[r2SCAN+D3(BJ)-ATM] Hg4SeS3 (space group Amm2): energy of mixing from HgS and HgSe in the P42/mnm structure = 4.130 meV/atom